Q: What does DFT (LDA) give for anion-substituted WZ GaN ([As] = 2.08% of anions) (homogeneous ferroelectric switching via the layered hexagonal (h-BN-like) state, Ga48N47As supercell, zero external stress) (remark: not checked against measurements)?
A: The activation barrier for ferroelectric switching is 488.3 meV per formula unit, the energy of the polarization-reversed state with respect to the starting state, for a fixed dopant arrangement is 0.0 meV per formula unit and the c-axis spontaneous polarization, half the polarization change on switching is 135.1 μC/cm2.

Task: estimate the RPBE//r2SCAN+rVV10 result for the etch step (*O)3Si(OH) + HF(g) + NH3(g) → (*O)3SiF + H2O(g) + NH3(g) (HF replacing OH, with NH3 as the proton's relay) on amorphous SiO2 terminated by -OSi(CH₃)₃ at 2.1 nm⁻² and -OH at 2.1 nm⁻² (four-coordinate Si site, Si-O = 1.60/1.61/1.62/1.65 Å in the initial state, 1.62 Å bond dissociates, 1.45 nm² periodic cell) (remark: not checked against measurements; a proton is already shared or passed in the adsorbed state; one patch of a glass that a learned potential made; one site of one small amorphous model).
Answer: combined adsorption energy E_ads of both molecules in the pre-reaction complex (negative if favourable) -0.34 eV

Task: estimate the DFT-HSE06 result for Ag at the B position in zincblende boron monophosphide.
Answer: zero-phonon line for hole capture in charge state -1 1.06 eV, reorganisation energy λ for hole capture by a centre of charge -1 0.10 eV, mean phonon energy ħω for hole capture at q = -1 81 meV, Huang–Rhys factor (lower bound) for hole capture in the -1 charge state 1.3, classical activation energy for non-radiative capture of a hole by the defect with charge -1 2.20 eV and vertical emission energy for radiative hole capture by the -1 state 0.95 eV

Task: estimate the optB88-vdW//rev-vdW-DF2 result for the transfer of one hydrogen atom from CH3CH2OH* to the surface, leaving CH3CH2O*, on Ir(111) initially covered with 1.9 EtCp groups/nm² (slab cell with a surface area of 1.61 nm²) (remark: not checked against measurements).
Answer: reaction energy E_rxn, non-interacting separate adsorbates 0.22 eV

Q: What does DFT-r2SCAN give for an In atom (with a share of the trapped electrons; neighbours O at 2.07, 2.15, 2.23 and 2.28 Å; nearest metal In at 2.83 Å; 3.31 Å from the defect) at interstitial H (charge -1; as a hydroxyl; nearest metals In at 2.6 Å, In at 3.0 Å, In at 3.0 Å, In at 3.3 Å and In at 3.3 Å) in a-In-Zn-O (cation ratio In:Zn = 5:1) (remark: such values missed their lab check, which had only other elements; a learned potential made the glass; the structure isn't a minimum in HSE06; it may ionize in a larger cell; metals trap two of the electrons, and in HSE06 such forms are almost never as stable as charge +1; includes a lasting rearrangement of the glass; the sign means little, as η is near 1)?
A: The quadrupole coupling constant C_Q of ¹¹⁵In is -307 MHz and the asymmetry parameter η of the electric field gradient tensor is 0.84.

Task: estimate the r2SCAN-D4//ωB97X-D3(BJ) result for gaseous Cr(CO)5(OH2) (name: aquapentacarbonylchromium) (remark: not checked against measurements).
Answer: AEA to a weakly bound anionic complex of fragments 1.88 eV and VDE (fragmented anion, loosely held together) 2.90 eV

Task: estimate the r2SCAN ΔSCF on r2SCAN+rVV10 geometries result for an N atom (in a molecule with no bond to the surface; bonded to 2 C and Si; accepting an H bond from O) of intact adsorbed SiH3(NiPr2) on a-Al2O3 functionalized with OH at 7.2 groups/nm² (θ = 0.90 nm⁻²) (remark: not checked against measurements; one small patch, and a learned potential made the glass; the surface is metastable, as it has a lower form).
Answer: N 1s core-level shift (CLS) referenced to N coordinated by 2 C and Si in gas-phase SiH3(NiPr2) 0.02 eV, ground-state (initial-state) contribution to the N 1s CLS relative to N bonded to 2 C and Si in gas-phase SiH3(NiPr2) 0.92 eV and screening (final-state) component of the N 1s XPS shift relative to N bonded to 2 C and Si in free SiH3(NiPr2) molecules -0.90 eV

Task: estimate the LAK with a full core hole on r2SCAN geometries result for an O atom (neighbours In at 2.08 Å (which has 5 O), Ga at 2.11 Å (5 O), In at 2.14 Å (5 O), Zn at 2.14 Å (4 O); 2.79 Å from the defect) at an O vacancy (charge +2; the missing O was bonded to 1 In, 1 Ga and 1 Zn; nearest metals Zn at 2.3 Å, In at 2.4 Å, Ga at 2.6 Å, In at 3.0 Å and In at 3.2 Å) in amorphous In-Ga-Zn oxide (In:Ga:Zn = 2:3:1) (remark: such values missed their lab check; a learned potential made the glass; includes a lasting rearrangement of the glass).
Answer: O K-edge XANES onset shift (same atom, with defect minus without) -0.48 eV and defect-induced shift of the same atom's O K-edge absorption centroid -0.69 eV